compound; space group; theory; result
CaCoGe; P4/nmm; DFT (PBEsol); "elastic modulus C33 55.94 GPa; elastic modulus C44 40.87 GPa; Poisson's ratio (Voigt–Reuss–Hill average) 0.243; polycrystalline P-wave velocity 4.671 km s⁻¹; transverse acoustic velocity v_T in polycrystalline form 2.722 km s⁻¹; θ_D^el 341.1 K"
tetragonal HfZrN2O; I4mm; DFT (PBEsol); "elastic modulus C33 276.9 GPa; elastic modulus C44 18.73 GPa; Poisson's ratio (Voigt–Reuss–Hill average) 0.383; polycrystalline P-wave velocity 5.990 km s⁻¹; transverse acoustic velocity v_T in polycrystalline form 2.608 km s⁻¹; θ_D^el 338.6 K"
rhombohedral Fe2IrB3; R32; HSE06 hybrid DFT; "elastic modulus C33 751.3 GPa; elastic modulus C44 227.4 GPa; Poisson's ratio (Voigt–Reuss–Hill average) 0.294; polycrystalline P-wave velocity 7.141 km s⁻¹; transverse acoustic velocity v_T in polycrystalline form 3.858 km s⁻¹; θ_D^el 621.6 K"
Zr6CAs; R-3; r2SCAN meta-GGA; "elastic modulus C33 190.8 GPa; elastic modulus C44 36.07 GPa; Poisson's ratio (Voigt–Reuss–Hill average) 0.346; polycrystalline P-wave velocity 4.942 km s⁻¹; transverse acoustic velocity v_T in polycrystalline form 2.398 km s⁻¹; θ_D^el 294.4 K"
trigonal MoTi2SnS8; P3m1; rVV10; "elastic modulus C33 45.16 GPa; elastic modulus C44 7.17 GPa; Poisson's ratio (Voigt–Reuss–Hill average) 0.273"
hexagonal Mg4IrNiIn2; P-6m2; DFT (PBEsol); "elastic modulus C33 123.1 GPa; elastic modulus C44 25.87 GPa; Poisson's ratio (Voigt–Reuss–Hill average) 0.335; polycrystalline P-wave velocity 4.374 km s⁻¹; transverse acoustic velocity v_T in polycrystalline form 2.180 km s⁻¹; θ_D^el 274.4 K"
tetragonal AgIn4AlSe8; P-42m; DFT (PBEsol); "elastic modulus C33 36.94 GPa; elastic modulus C44 18.69 GPa; Poisson's ratio (Voigt–Reuss–Hill average) 0.282; polycrystalline P-wave velocity 3.078 km s⁻¹; transverse acoustic velocity v_T in polycrystalline form 1.697 km s⁻¹; θ_D^el 186.9 K"
trigonal Na3CrBr6; P-31c; DFT (PBEsol); "elastic modulus C33 25.20 GPa; elastic modulus C44 7.36 GPa; maximum local spin moment 2.766 Bohr magnetons; Poisson's ratio (Voigt–Reuss–Hill average) 0.333; polycrystalline P-wave velocity 2.703 km s⁻¹; transverse acoustic velocity v_T in polycrystalline form 1.353 km s⁻¹"
tetragonal Au2CuSnTe4; I-42m; DFT (PBEsol); "elastic modulus C33 72.71 GPa; elastic modulus C44 21.98 GPa; Poisson's ratio (Voigt–Reuss–Hill average) 0.385; polycrystalline P-wave velocity 3.189 km s⁻¹; transverse acoustic velocity v_T in polycrystalline form 1.382 km s⁻¹; θ_D^el 150.2 K"
hexagonal Ta4SnC2As; P-6m2; DFT (PBEsol); "elastic modulus C33 312.1 GPa; elastic modulus C44 132.2 GPa; Poisson's ratio (Voigt–Reuss–Hill average) 0.294; polycrystalline P-wave velocity 5.018 km s⁻¹; transverse acoustic velocity v_T in polycrystalline form 2.711 km s⁻¹; θ_D^el 368.0 K"
tetragonal CaAuZn2Ge; I4mm; r2SCAN meta-GGA; "elastic modulus C33 138.7 GPa; elastic modulus C44 30.11 GPa; Poisson's ratio (Voigt–Reuss–Hill average) 0.323; polycrystalline P-wave velocity 3.995 km s⁻¹; transverse acoustic velocity v_T in polycrystalline form 2.044 km s⁻¹; θ_D^el 254.3 K"
tetragonal Fe5WSi4; P4/mmm; HSE06 hybrid DFT; "elastic modulus C33 536.9 GPa; elastic modulus C44 134.9 GPa; Poisson's ratio (Voigt–Reuss–Hill average) 0.284; polycrystalline P-wave velocity 7.465 km s⁻¹; transverse acoustic velocity v_T in polycrystalline form 4.102 km s⁻¹; θ_D^el 621.9 K"